monoclinic AsClSe in C2/m, no. 12
functional: DFT-LDA
remark: doubtful: it includes the strain energy of another functional's geometry
formation energy from the elements: -0.44 eV/atom

rhombohedral ordered In$_{0.6}$Al$_{0.4}$P$_{0.2}$Sb$_{0.8}$(11$\bar{2}$0) surface in R3m, no. 160, d$_{slab}$ = 8.8 Å
functional: r²SCAN
ionisation energy: 5.07 eV

triclinic Al$_2$Bi$_3$Ga$_4$PSb$_2$ in P1, no. 1
functional: r²SCAN
crystallographic density D$_x$: 5.934 g/cm^3
average nearest-neighbor distance: 2.567 Å
lattice parameter along the a axis: 7.485 Å
b: 7.486 Å
unit cell dimension c: 8.319 Å
average bond length from Sb to its 4 closest atoms: 2.660 Å

tetragonal AuGaMg$_2$Sr(100) surface in I4mm, no. 107, d$_{slab}$ = 6.6 Å
functional: r²SCAN+SOC
surface energy: 0.89 J/m^2

tetragonal Al$_4$GaPt(110) surface in I4$_1$/amd, no. 141, d$_{slab}$ = 6.3 Å
functional: DFT-LDA
density of states within about 0.2 eV of the Fermi energy: 0.433 states/eV per atom

monoclinic Al$_2$GeNi$_5$ in C2/m, no. 12, gallium substituting for germanium (GaGe), 1 of 4 replaced
functional: GGA-PBEsol
substitution energy: -0.17 eV

monoclinic Ba$_6$IrO$_2$(010) surface in C2/m, no. 12, d$_{slab}$ = 4.4 Å
functional: GGA-PBEsol
surface energy: 0.37 J/m^2

monoclinic Cl$_6$HgPt in C2/m, no. 12, nanosheet, 2L
functional: HISS
ionisation energy: 8.32 eV

orthorhombic MoO$_3$Y(100) surface in Pnma, no. 62, d$_{slab}$ = 5.9 Å
functional: GGA-PBEsol
remark: not the ground state; doubtful: the cells may be in different spin or electronic states, so their differences needn't come from the stated change
maximum atom-resolved spin moment: 0.000 Bohr magnetons

trigonal Mg$_3$Nb$_6$O$_{11}$ in P$\bar{3}$m1, no. 164, titanium substituting for niobium (TiNb), 1 of 12 replaced
functional: HSE
remark: doubtful
total spin moment per cell: 0.500 Bohr magnetons
maximum atom-resolved spin moment: 0.167 Bohr magnetons

monoclinic ordered AgAlSe$_{0.5}$S$_{1.5}$ in C2, no. 5
functional: WC
remark: doubtful: it includes the strain energy of another functional's geometry
formation energy from the elements: -0.74 eV/atom

InGaSTe, neutral Te vacancy in a sheet, 36-atom cell
functional: r²SCAN
remark: doubtful
electron affinity χ: 5.17 eV

orthorhombic CuF$_6$Sr$_2$ in Cmce, no. 64, neutral missing fluorine atom (VF) (3-fold site), 36 atoms/cell
functional: GGA-PBEsol
mean outward relaxation of the nearest neighbours around the defect: 0.008 Å
largest displacement of a host atom: 0.275 Å

trigonal Se$_{10}$Sn$_4$Ta in P$\bar{3}$m1, no. 164, tellurium substituting for selenium (TeSe) (site 2 of 5), 1 of 30 replaced
functional: PET-MAD-S 1.6 (machine-learned potential)
remark: doubtful: it includes the strain energy of another functional's geometry
substitution energy: 0.62 eV

PdNi2S4 in I41/amd, Zn substituting for Ni, 1 in 8
functional: optB88-vdW
density of states within about 0.4 eV of the Fermi energy: 0.547 states/eV per atom

C15 ZrMo2 in Fd-3m, Nb substituting for Zr, 1 in 8
functional: LAK
remark: doubtful: it includes the strain energy of another functional's geometry
substitution energy: 0.46 eV

Ti3W3Al2 in R32, (10-10) surface, 8.2 Å film
functional: GGA-PBEsol
density of states within about 0.2 eV of the Fermi energy: 0.985 states/eV per atom

monoclinic ordered Ga$_{0.75}$Al$_{0.25}$Se$_{0.5}$S$_{0.5}$ in Cm, no. 8
functional: PET-MAD-S 1.6+D3(BJ) (machine-learned potential)
volume: 22.9 Å3/atom

tetragonal Pt$_3$Se$_4$ in I4$_1$/amd, no. 141, antimony substituting for platinum (SbPt) (6-fold site), 1 of 12 replaced
functional: DFT-LDA
remark: doubtful: it includes the strain energy of another functional's geometry
substitution energy: 1.12 eV

trigonal Br$_6$CrMgRb(11$\bar{2}$0) surface in P312, no. 149, d$_{slab}$ = 13.3 Å
functional: optPBE-vdW
ionisation energy: 6.44 eV

Hf2MoPt in P4/mmm, neutral O interstitial, 32-atom cell, from the pure elements
functional: r²SCAN
remark: doubtful
defect formation enthalpy ΔH$_f$: -1.68 eV

Cd3SSe2 in P63mc, (10-10) surface, 11.0 Å film
functional: r²SCAN
ionisation energy: 5.96 eV

V8Ru in I4/mmm, (110) surface, 18.8 Å film
functional: r²SCAN
surface energy: 2.94 J/m^2

orthorhombic Ir$_2$S$_3$(010) surface in Pbcn, no. 60, d$_{slab}$ = 12.0 Å
functional: mBEEF
ionisation energy: 5.66 eV